{"formula": "S1 Se2 Te1 Zn4", "sg": "Pm", "case": "m/n superlattice, m = 1, n = 1", "xc": "PBEsol", "E_form [eV/atom]": -0.61}
{"formula": "NaAuO", "sg": "Cmme", "xc": "PBE", "remark": "doubtful: it includes the strain energy of another functional's geometry", "E_form [eV/atom]": -0.75}